DFT results

At the r2SCAN meta-GGA level, Cd5 Mg1 Sn2 Zn4 (space group I4/mmm) (remark: doubtful: the cell and its end members may not have kept one structure) shows a ΔE_mix vs. P4/mmm Mg₃Zn₂Sn and P4/mmm Cd₃Zn₂Sn of -3.369 meV/atom.
According to PET-OMat-S+D3(BJ) (machine-learned potential), Ag3 Cs1 K2 Sb2 (space group R3̄m) has a lowest q = 0 optical phonon frequency ν_opt (minus sign if imaginary) of 47.28 cm-1.
At the HLE17 level, Al1 Cd1 In1 Te4 (space group I4̄) shows a direction-averaged hole mass m_h (harmonic mean) of 0.411 m0.
According to MACE-MPA-0 (machine-learned potential), Ge2BiGaTe5 (space group Cm) (remark: without LO-TO splitting) has an ω_max(Γ) of 169 cm-1.